At the HSE06+D3 level, Ag2SnTeS2 in Cmc21, No. 36 shows a computed minimum direct energy gap of 1.23 eV, a computed band gap with SOC of 1.17 eV, a D_calc of 5.59 g/cm3 and a formation energy ΔEcp relative to the most competing phases of 104 meV/atom.
At the DFT (r2SCAN) level, LuAl3C3 in P63/mmc, No. 194 (temperature: 300, doping: 20) shows an n-type Fermi surface complexity factor Nv*K* at 10²⁰ cm⁻³ and 300 K of 4.3, a thermoelectric power factor (PF) anisotropy ratio, best/worst axis, with electron doping optimized for the best axis (T = 300 K) of 2.8, a complexity factor Nv*K* at a hole doping level of 10²⁰ cm⁻³ and T = 300 K of 1.4 and a thermoelectric power factor (PF) anisotropy ratio, best/worst axis, with hole doping optimised for the best axis (T = 300 K) of 6.2.
According to DFT (r2SCAN), Ca2Au3Ga5(101) in Ibam, No. 72 (remark: on (101), O next to Ca, H to Au and Ga) has an energy of dissociatively adsorbed H2O with adjacent fragments, using the r²SCAN functional of -0.14 eV.
At the DFT-PBEsol level, the (111) surface of Ni2VAl in Fm-3m (no spin) shows a work function of 4.56 eV.
According to DFT (r2SCAN), beta-cadmium monouranate(010) has a surface energy γ of 0.41 J/m^2.
According to an optimally tuned hybrid (PBE-based), BaMo3O10 in P21/c has an optimally tuned short-range exact-exchange fraction of 20.3 % and a spatial spread of the Wannier orbital on which the hybrid functional is tuned of 1.17 Å².
According to r2SCAN+U, SrV4O9(001) in P4/n, No. 85 has an adsorption energy E_ads of H2O on a surface metal or metalloid cation of -0.81 eV, an adsorption energy E_ads of NH3 on a surface metal or metalloid cation of -0.81 eV and an E_ads(H2O) − E_ads(NH3) on a metal or metalloid ion of -0.01 eV.
According to B3LYP, La7Ag8ScO16 in R-3m has a D_calc of 5.74 g/cm3 and a formation energy ΔEcp relative to the most competing phases of 33 meV/atom.
At the hybrid DFT (HSE06) level, Cs2SiAs2 in Ibam, No. 72 shows a computed minimum direct energy gap of 2.23 eV and a computed band gap with SOC of 1.78 eV.
At the DFT (r2SCAN) level, Ba3ZnO4 in Pnma, No. 62 shows a D_calc of 5.69 g/cm3, a formation energy ΔEcp relative to the most competing phases of 100 meV/atom and an E_coh per atom of 4.80 eV atom⁻¹.
At the hybrid DFT (HSE06) level, TbCuAsO in P4/nmm, No. 129 (remark: 4f moments left out) shows a maximum local magnetic moment of 0.05 μB and a spontaneous magnetization of 0.03 T.
At the G0W0@r2SCAN level, YGaSe3 in Cmc21, No. 36 shows a computed Eg (G0W0) of 2.61 eV.
According to DFT (r2SCAN), the (110) surface of HfPdCu in I4mm has a surface energy γ of 1.71 J/m^2.
According to hybrid DFT (HSE06), In17AlMo3O36 in P1, No. 1 has a magnetic moment of 0.00 μB/atom.
At the HSE06+D3 level, InAsO3 in R3m, No. 160 shows a computed energy band gap of 4.54 eV.
According to DFT (r2SCAN), BiScO4(100) in Cmmm, No. 65 has an IP of 7.77 eV.